{"formula": "orthorhombic Zr₂SnPt", "sg": "Amm2, #38", "case": "(3,3) superlattice", "xc": "DFT-PBEsol", "crystal density [g/cc]": 9.975, "mean NN distance [Å]": 2.770, "lattice parameter a [Å]": 12.67, "unit-cell parameter b [Å]": 3.713, "lattice parameter c [Å]": 10.54, "mean nearest-neighbour (NN) distance of tin for a coordination number of 9 [Å]": 2.962}
{"formula": "orthorhombic LiMgYAg", "sg": "Pmm2, #25", "case": "(4,4) superlattice", "xc": "hybrid DFT (HSE06)", "calculated energy band gap [eV]": 0.00}
{"formula": "monoclinic IrGaSi", "sg": "P2/m, #10", "case": "(1,1) superlattice", "xc": "DFT (r2SCAN)", "calculated energy band gap [eV]": 0.00}
{"formula": "tetragonal RbBrF", "sg": "I4/mmm, #139", "xc": "TM", "remark": "doubtful: it includes the strain energy of another functional's geometry", "formation energy per atom [eV/atom]": -1.95}
{"formula": "monoclinic Cs₂LaScCd₂S₆", "sg": "C2/m, #12", "case": "(1,1) superlattice", "xc": "hybrid DFT (HSE06)", "calculated energy band gap [eV]": 3.35}
{"formula": "trigonal Cs₂MoI₃Br₃", "sg": "P3m1, #156", "case": "(1,1) superlattice", "xc": "PET-OMat-S (machine-learned potential)", "average volume per atom [Å3/atom]": 43.1}
{"formula": "AgAuF4", "sg": "Pmmm", "case": "1 + 1 superlattice", "xc": "HSE06+D3(BJ)", "calculated energy band gap [eV]": 0.00}
{"formula": "orthorhombic HfRhPdAg", "sg": "Pmmm, #47", "xc": "SCAN", "calculated energy band gap [eV]": 0.00}